Computed values

## HfZrO4 in Pc, N on O's site next to Ta on Hf's site, polar orthorhombic phase, Hf and Zr in alternate (001) planes, charge -1, spin 1/2, on the O site with 2 Hf and 2 Zr at a mean 2.19 Å, about C1 symmetry, nucleus: Hf with 7 O at 2.03 to 2.29 Å, 3.82 Å from the atom with the most spin
DD-PBE0 on HSE06 geometries results
remark: hardly checked against measurements for such a metal; the isotropic part lacks core polarization
isotropic hyperfine coupling constant of ¹⁷⁷Hf: 2.97 MHz
¹⁷⁷Hf dipolar HFC A_dip (A∥ = A_iso + 2A_dip): 0.46 MHz

## ZnO, copper-on-zinc substitution adjacent to a nitrogen-on-oxygen substitution (Cu_Zn–N_O), charge -1, spin 1/2, about C3v symmetry, nucleus: O with 4 Zn at 1.95 to 2.01 Å, 3.8 Å from the atom with the most spin, mean of 6 alike
HSE06 results
¹⁷O Fermi contact term: 1.00 MHz
anisotropic part b of the ¹⁷O hyperfine interaction (A∥ = a_iso + 2b): -0.15 MHz
oxygen-17 quadrupole coupling constant (QCC): 0.50 MHz
quadrupole asymmetry parameter: 0.41
N↑ − N↓ in the atom's Voronoi cell: -0.001 electrons

## reaction of ZrF3-NHZr(OH)3 (a model cluster for the oxidized zirconium nitride surface) with H2O2 in water that breaks the Zr–N bond without O–O cleavage, with 3 extra explicit water molecules and 1 M etchant, route where the new group first attaches to the metal
ωB97M-V/SMD//B3LYP-D4 results
remark: this method missed its lab check; includes the metal's uptake of water; the metal may hold too few waters; forms with a further bridge, which can be much lower, were left out
E_elec of the Zr–N cleavage/H-transfer transition state TS3 relative to the sum of the isolated reactant energies: -199.6 kJ/mol

## WN in Pm-3m, Ga_i diffusion
r2SCAN results
QTAIM charge of Ga in the ground-state configuration: 1.79 e
Ga magnetic moment in the lowest-energy configuration: 0 μB
ΔV_rel (ground state): 8.9 Å3
nearest gallium-nitrogen separation in the lowest-energy state: 2.02 Å

## gas-phase reaction CH3CH2NCH2 → C2H4 + CH2NH
RPBE//PBE0-D3(BJ) results
remark: not checked against measurements
reaction enthalpy at 298 K: 71.4 kJ/mol

## monoclinic ZrO2 in P21/c, Ti on Zr's site next to a vacancy of O, charge +1, spin 1/2, on the O site with 3 Zr at a mean 2.09 Å, about C1 symmetry, nucleus: Ti with 6 O at 1.95 to 2.33 Å, part of the defect and with the most spin
HSE06 results
remark: transition-metal guests' couplings missed their lab check; the orbital term is left out, and may be large
axial component of the ⁴⁷Ti hyperfine tensor, (A∥ − a_iso)/2: 16.4 MHz

## O vacancy near the interface of SiO2 on the (0001) and (000-1) faces of 4H-SiC, 1.2 Å into the amorphous SiO2 from interface 2, the C face, (000-1), of 4H-SiC against SiO2, total charge 0, reaction: Si-Si + H2O → Si-OH + H-Si
HISS results
remark: one path at one site in one model; not checked against measurements
E_IS relative to neutral site + H2O(g): -0.37 eV
ΔE_FS vs. neutral site + H2O(g): -2.90 eV

## diamond(111)-H, every outermost C atom singly capped by H, Mo atom (in ClMoO2; bonded to 2 O and Cl, and to C of the surface) of the adsorbed product of the step C-H* + MoO2Cl2 → C-MoO2Cl* + HCl, θ = 1.14 nm⁻²
r2SCAN on r2SCAN+rVV10 geometries results
remark: the product may have lower forms
ground-state partial charge on Mo from Bader analysis: 2.29 e

## amorphous mixed oxide of indium, gallium and zinc in the atomic proportions 2:1:3, O atom (bonded to 1 In, 1 Ga and 1 Zn; 3.45 Å from the defect) at an O vacancy holding one H (charge -1; as H on metal; the missing O was bonded to 2 In, 1 Ga and 1 Zn; nearest metals In at 1.8 Å, In at 2.2 Å, Ga at 2.4 Å, Zn at 2.8 Å and Zn at 3.4 Å)
HSE06 on r2SCAN geometries results
remark: such values missed their lab check; a learned potential made the glass; it may ionize in a larger cell; metals trap two of the electrons, and in HSE06 such forms are almost never as stable as charge +1; includes a lasting rearrangement of the glass
¹⁷O C_Q: 5.52 MHz

## pristine Ta(110), Mo atom (bonded to 6 C, and to 2 Ta of the surface) of intact adsorbed Mo(CO)6, θ = 0.81 nm⁻²
r2SCAN on r2SCAN+rVV10 geometries results
ground-state partial charge on Mo from Bader analysis: 1.24 e
final-state Bader charge of Mo, including the core-hole charge: 0.85 e
increase in the adsorbate's Bader electron population with the core hole (an overestimate of the charge transfer): 0.99

## amorphous In-Zn oxide (In:Zn = 1:2), O atom (neighbours Zn at 1.92 Å (which has 4 O), In at 2.08 Å (5 O), Zn at 2.14 Å (4 O), In at 2.20 Å (6 O)), defect-free, quenched sample 2, 1 eV broadening, energy scale calibrated to ZnO's measured peak
r2SCAN with a full core hole results
remark: such values missed their lab check; a learned potential made the glass
O K-edge XANES onset energy at σ = 0.25 Mb: 531.60 eV
E_centroid (O K-edge XAS, 528–548 eV): 538.58 eV
position of the 1st of 4 absorption peaks at the O K edge: 533.7 eV
O K-edge XAS peak position (peak 2 of 4): 536.2 eV
O K-edge absorption peak energy (3rd of 4 peaks): 538.7 eV
photon energy of the 4th of 4 absorption maxima at the oxygen K edge: 543.1 eV

## amorphous Si3N4 slab bearing 4.3 NH2 and 4.3 NH per square nanometer of surface, etch step (*N)2(*NH)Si(NH2) + HF(g) + NH3(g) → (*N)2SiF(NH2)···*NH2 + NH3(g) (HF adding across the Si-N back bond (to *NH), with NH3 as the proton's relay), at the Si initially bonded to N at 1.71, 1.71, 1.81 and 1.85 Å, 1.16 nm² cell
r2SCAN+rVV10 results
remark: a proton is already shared or passed in the adsorbed state; one patch of a glass that a learned potential made; one site of one small amorphous model; the surface is metastable, as it has a lower form
change in zero-point energy on co-adsorption of the two molecules before they react: 0.20 eV

## wurtzite GaN in P63mc, Mn on Ga's site next to interstitial N, charge 0, spin 5/2, about C1 symmetry, nucleus: Mn with 5 N at 1.89 to 2.07 Å, part of the defect and with the most spin
DD-PBE0 on HSE06 geometries results
remark: a state with opposed spins is lower; not HSE06's ground state
N↑ − N↓ in the atom's Voronoi cell: 3.828 electrons

## H_i near the SiO2/Si-strained Si0.75Ge0.25(001) interface, amorphous SiO2 layer, 1.0 Å away from interface 2, bonded to 1 oxygen when the charge is +1 and to 1 silicon when it is -1
HSE06 results
remark: one site in one model; a metastable level; its rebonding leaves an atom further out short of a bond; this method missed its lab check; includes rebonding
E_T,vert(0→-1) − E_V(Si0.75Ge0.25): 0.93 eV
lattice relaxation energy following the vertical 0 → -1 transition: 0.28 eV
E_T,vert(-1→0) − E_V(Si0.75Ge0.25): 0.34 eV
lattice relaxation energy following the vertical -1 → 0 transition: 0.31 eV
1D configuration coordinate offset ΔQ, charge states 0/-1: 8.3 amu^½ Å

## rearranged form of amorphous HfO2 with F, recoil ejection of O from the surface, kick along the outward normal to the O atom, which has 3 O-Hf bonds to the surface and lies 3.15 Å below the highest atom, 1.19 nm² cell at 0 K
r2SCAN results
remark: not checked against measurements; a learned potential made the glass
unrelaxed removal energy of neutral O (all atoms fixed): 9.62 eV

## the product complex of the gas-phase ligand exchange ReCl5 + SiH(CH3)3 → ReHCl4 + SiCl(CH3)3, triplet
PBE0-D3(BJ)//ωB97X-D3(BJ) (ωB97X-V for some structures) results
remark: not checked against measurements; strong spin-orbit coupling is left out
enthalpy at 298 K with respect to the infinitely separated reactants: -86.5 kJ/mol

## rutile SnO2 in P42/mnm, Co on Sn's site, charge -1, spin 2, about D2h symmetry, nucleus: O with 1 Co at 2.01 Å and 2 Sn at 2.05 Å, 2.01 Å from the atom with the most spin, mean of 2 alike
r2SCAN on HSE06 geometries results
oxygen-17 quadrupole coupling constant (QCC): 5.94 MHz
N↑ − N↓ in the atom's Voronoi cell: 0.138 electrons

## bare tetragonal SrTiO3(001), TiO2-ended, etch step ClF3(g) → Cl (on 2 O) + 3 F (each on 1 Ti) (ClF3 breaking its Cl-F bond), 1.21 nm² cell
HSE06-D3(BJ)//r2SCAN+rVV10 results
remark: not checked against measurements
adsorption energy before reaction (negative if bound): -2.09 eV
reaction energy ΔE_r from the isolated reactants to the product: -5.69 eV

## beta-Ga2O3 in C2/m, carbon-on-oxygen substitution (C_O), threefold O site adjacent to two tetrahedral Ga, charge -1, 1 unpaired electron(s), free carriers not included as scatterers, mean over directions
HSE06 (partly with r2SCAN force constants) + T-matrix and Boltzmann transport results
remark: the same calculation in r2SCAN missed its lab check on dopants that give free carriers; the defect's scattering is probably a little low; leaves out scattering by the defect's spin or reorientation
defect concentration for a 10% reduction in lattice thermal conductivity at 300 K: 2e+20 cm⁻³

## amorphous mixed oxide of indium, gallium and zinc in the atomic proportions 2:1:2, O atom (bonded to 1 In, 2 Ga and 1 Zn at 1.92 to 2.35 Å), pristine, quenched model 5
HSE06 on r2SCAN geometries results
remark: such values missed their lab check; a learned potential made the glass
¹⁷O C_Q: 2.53 MHz

## perovskite SrTiO3 with 4 Ca for Sr and 4 Hf for Ti in 8 formula units, one quasi-random cell, stress-free, space group P1, pseudocubic axes a ≤ b ≤ c
r2SCAN+rVV10 results
remark: not checked against measurements; the perovskite cell's tilts and polarity may come from its cation order; omits the quantum motion that keeps real SrTiO3 non-polar; includes local shifts around the defects
average a-axis polar displacement of titanium atoms: 0.020 Å
average polar displacement of Ti along b: 0.083 Å
mean polar off-centring of titanium along the c axis: 0.038 Å

## substrate-free ZrO2 film 6 cation layers thick, cut parallel to the (001) plane of the monoclinic P21/c crystal, 2×1 lateral cell (54 Å²), no adsorbates, 2 substitutional In at Zr sites and 1 V_O, dopants in the subsurface cation layer
one-shot HSE06 on r2SCAN+rVV10 orbitals and geometries results
remark: not checked against measurements
In solution energy with bixbyite In2O3 as the In source and monoclinic ZrO2 as the sink: 0.559 eV per In

## the reaction MoO2Br2* → MoOBr2* + O* on Si-terminated tetragonal MoSi2(112) precovered with 8.1 Cl per nm², 1.24 nm² cell
harmonic transition-state theory on r2SCAN+rVV10//rev-vdW-DF2 results
remark: the same calculation in rev-vdW-DF2 missed its lab check on clean surfaces' barriers; the layer has a lower arrangement that the search missed; the surface itself rearranges; the layer rearranges into a higher form than its reference, and a lower one may exist; may include a further rebuilding of the surface; any barrier to entering the layer is left out; may be too fast, as any rise to the separated fragments isn't counted
log10 of the probability of reaction per impinging gas molecule at 300 °C, provided the layer does not block it: 0.0

## amorphous Ga-Zn mixed oxide with a molar Ga-to-Zn ratio of 1:1, O atom (bonded to 2 Ga and 1 Zn; 2.04 Å from the defect) at an O vacancy (charge +2; the missing O was bonded to 2 Ga and 1 Zn; nearest metals Ga at 2.0 Å, Ga at 2.1 Å, Zn at 2.1 Å, Ga at 2.2 Å and Ga at 3.2 Å)
r2SCAN results
remark: such values missed their lab check; a learned potential made the glass; includes a lasting rearrangement of the glass
¹⁷O C_Q: 5.84 MHz
η (EFG): 0.39

## fluorinated α-Al2O3(0001), with 5.1 terminal F and 5.1 bridging F per nm², etch step *AlF2 + *O + HF(g) + HF(g) → *AlF2-F + *O-H + HF(g) (HF splitting its H-F bond over AlF2 and O, with a second HF as the proton's relay), 1.37 nm² cell
RPBE//r2SCAN+rVV10 results
remark: not checked against measurements; a barrierless path may exist; a higher saddle may lie on the way; the molecule first splits at other atoms; the saddle covers only a later part of the step
activation barrier relative to the adsorbed reactants: 0.80 eV
ΔE_TS vs. isolated reactants: 0.11 eV

## amorphous ZnSnO3, one Ne atom, at one cell's bottleneck, centred 1.04 Å from the nearest atom of the undisturbed glass, closest contact Ne to Zn 2.11 Å, at the transition state
r2SCAN+rVV10 results
remark: a learned potential made the glass; bonds of the glass change; the gas only turns or shifts at the saddle
net charge on the Ne atom by Bader partitioning: -0.05 e
greatest distance moved by any atom of the glass: 1.24 Å
glass deformation energy E_def: 1.27 eV
host distortion energy retained after the gas is removed: 0.25 eV

## (CH3)2NNH2* + O* → CH3N(CH2)NH2* + OH* over Ru(0001) at an O precoverage of 9.8 per nm², simulation cell of 1.02 nm² in the surface plane
harmonic transition-state theory on optB88-vdW//rev-vdW-DF2 results
remark: the same calculation in rev-vdW-DF2 missed its lab check on clean surfaces' barriers; may be too fast, as any rise to the separated fragments isn't counted
base-10 logarithm of the per-site forward rate constant in s⁻¹ at 200 °C and unit coverages: 1.9
base-10 logarithm of the per-site forward rate constant in s⁻¹ at 300 °C and unit coverages: 4.0
base-10 logarithm of the per-site forward rate constant in s⁻¹ at 400 °C and unit coverages: 5.5

## Ni3Si in Pm-3m, Au on Si's site
r2SCAN results
QTAIM atomic charge q(Au): -0.53 e
magnetic moment on the Au atom: 0.02 μB
relaxation volume: 8.6 Å3
minimum Au-Ni distance: 2.54 Å

## adlayer of CoCp on Co/Si-terminated CoSi2(110), simulation cell of 1.62 nm² in the surface plane
RPBE//rev-vdW-DF2 results
remark: not checked against measurements; a forced packing, past saturation
average formation energy per adsorbate with respect to solid Co, CH4 gas and H2 gas, 4.9 adsorbates/nm²: 7.39 eV

## H-terminated Ge(100)-(2×1) (one H on each dimer atom) after adsorption of 12.5 O per nm², lateral cell area of 1.28 nm²
r2SCAN+rVV10 results
remark: a rebuilt layer, which a real surface needn't reach; this method missed its lab check on level shifts
shift of the vacuum level from the unmodified surface, relative to the potential deep in the slab: 1.65 eV

## hydrogenated amorphous silicon carbonitride (a-SiCN:H, 21 at.% H, Si46N32C26H28 cell), reaction Si-N + H2 → Si-H + H-N of one molecule with one Si-N bond, product, from one representative scissile bond (1.79 Å) with the attacked Si centre bound to 4 N and the leaving-group N bound to 3 Si at 115° and 124° to the scissile bond
r2SCAN+rVV10 results
remark: the glass is a bond-switching model
leaving-group distance d(Si–N_lg) at the attacked Si: 3.23 Å
internuclear distance r between the target silicon and the molecule's hydrogen atom that attacks it: 1.40 Å
H–H separation between the attacking and transferring atoms of the molecule: 1.74 Å
r(leaving N···transferred H): 1.02 Å

## Si0.5Ge0.5(100), with OH on each dimer's Si and H on its Ge, on alternate sides of the row, band of the rock of CH3 bonded to N (mixed with the antisymmetric deformation of CH3 bonded to N; the highest in wavenumber of 3 such; 3 modes per cell) at the reacting site after the step O-H* + Hf(NMe2)4 → O-Hf(NMe2)3* + HNMe2, lateral cell size 1.2 nm²
r2SCAN+rVV10 results
remark: one random arrangement of the alloy; the product may have lower forms
harmonic vibrational frequency (intensity-weighted average): 1279 cm^-1